Simulation summary

Q: What does HSE06 ΔSCF on r²SCAN+rVV10 geometries give for a Pd atom (in a molecule with no bond to the surface; bonded to 4 O) of intact adsorbed Pd(acac)2 on α-cristobalite SiO2(101) slab with single (Q3) silanols at a coverage of 4.9 nm⁻² (coverage 0.61 per nm²) (remark: its lab check passed, but had no case like this; its calibration, in a metal, may not carry over; less sure for a transition metal in a compound)?
A: The Pd 3d5/2 binding energy (referenced to the vacuum level of the adsorbate-free surface, calibrated to one measured line) is 344.49 eV.

Q: What does RPBE ΔSCF on r²SCAN+rVV10 geometries give for a surface Pd atom (bonded to 9 Pd, and to N and Si of the adsorbate; 0.1 Å above the adsorbate-free surface's top heavy atom) beside reacted SiH(NMe2)3 (split into C6H18N3Si (on Pd) and H (on Pd)) on bare Pd(111) (coverage 0.95 per nm²) (remark: its lab check passed, but had no case like this; other products may be lower)?
A: The Pd 3d5/2 core-level binding energy (CLBE, Fermi-level reference, aligned to one measured peak) is 335.50 eV and the Pd 3d5/2 CLS relative to the substrate component is 0.41 eV.